Computed values

SiO<sub>2</sub> (amorphous, 4.1 surface OH per nm²), C atom (in C4H12NSi; bonded to 3 H and C; one of 3 alike) of the adsorbed product of the step O-H* + SiH2(NHtBu)2 → O-SiH2(NHtBu)* + tBuNH2, adsorbate coverage of 0.69 per nm² by HSE06 ΔSCF on r2SCAN+rVV10 geometries (remark: its lab check passed, but had no case like this; one small patch, and a learned potential made the glass; the surface is metastable, as it has a lower form; the product may have lower forms) => C 1s XPS binding energy referred to the vacuum level of the surface before adsorption and calibrated to a single measured peak 290.02 eV
HfO<sub>2</sub>(-111) (monoclinic, hydroxylated, 2.3 terminal OH nm⁻² + 2.3 bridging OH nm⁻²), C atom (in C12H15HfO; bonded to 3 H and C; one of 2 alike) of the adsorbed product of the step O-Hf(MeCp)2(OMe)* + H2O → O-Hf(MeCp)2(OH)* + MeOH (earlier: Hf(MeCp)2Me(OMe) binds at O-H and loses Me as CH4), adsorbate coverage of 0.76 per nm² by PBEsol ΔSCF on r2SCAN+rVV10 geometries (remark: its lab check passed, but had no case like this; the product may have lower forms) => C 1s XPS binding energy referred to the vacuum level of the surface before adsorption and calibrated to a single measured peak 290.27 eV
pristine Ru(0001), C atom (bonded to H and 2 C; one of 2 alike) of intact adsorbed Mo(C6H6)2, adsorbate coverage of 0.99 per nm² by RPBE ΔSCF on r2SCAN+rVV10 geometries (remark: its lab check passed, but had no case like this; partly dissociated, with a bond stretched by over 18%; at best metastable, as a reacted form is lower) => C 1s binding energy (referenced to the Fermi level, calibrated to one measured line) 284.28 eV
Si(100)-(2×1), with one NH2 and one H on each dimer, and every NH2 on the same side of the row, C atom (in C5H8O2; bonded to O and 2 C, and to Si of the surface) of reacted acetylacetone (enol) (inserted into a surface Si-Si bond), coverage 0.85 per nm² by HSE06 ΔSCF on r2SCAN+rVV10 geometries (remark: other products may be lower) => C 1s XPS binding energy referred to the vacuum level of the surface before adsorption and calibrated to a single measured peak 290.35 eV
amorphous Al2O3 with 7.2 OH per nm², C atom (in C12H33HfN4; bonded to 3 H and C; 3.8 Å above the adsorbate-free surface's top heavy atom; one of 3 alike) of reacted Hf(NEtMe)4 (turned into C12H33HfN4 (with H from the slab, on O)), coverage 0.45 per nm² by PBEsol ΔSCF on r2SCAN+rVV10 geometries (remark: its lab check passed, but had no case like this; one small patch, and a learned potential made the glass; the surface is metastable, as it has a lower form; other products may be lower) => C 1s XPS binding energy referred to the vacuum level of the surface before adsorption and calibrated to a single measured peak 290.09 eV
Mo(110) with half a monolayer of O adsorbed at three-fold hollows in a (2×1) pattern, C atom (bonded to 3 H and C; 2.5 Å above the adsorbate-free surface's top heavy atom; one of 2 alike) of intact adsorbed AlEt3, adsorbate coverage of 0.89 per nm² by RPBE ΔSCF on r2SCAN+rVV10 geometries (remark: its lab check passed, but had no case like this; at best metastable, as a reacted form is lower) => C 1s binding energy (referenced to the Fermi level, calibrated to one measured line) 284.29 eV
InGaZnO<sub>4</sub> (amorphous, 6.9 surface OH per nm²), C atom (bonded to 3 H and N; one of 10 alike) of intact adsorbed Ta(NMe2)5, adsorbate coverage of 0.86 per nm² by HSE06 ΔSCF on r2SCAN+rVV10 geometries (remark: its lab check passed, but had no case like this; one small patch, and a learned potential made the glass; the surface is metastable, as it has a lower form; at best metastable, as a reacted form is lower) => C 1s XPS binding energy referred to the vacuum level of the surface before adsorption and calibrated to a single measured peak 289.98 eV